DFT results

[GAM] LaOH (R-3m): B0 = 79 GPa
[DFT-r2SCAN] half-Heusler HfNiSn: ν (Hill average) = 0.242, polycrystalline longitudinal sound velocity = 4.906 km s⁻¹, polycrystalline shear wave velocity = 2.861 km s⁻¹, θD^el = 356.3 K; vs measured: Poisson's ratio = 0.223 (half-Heusler, polycrystal, RUS)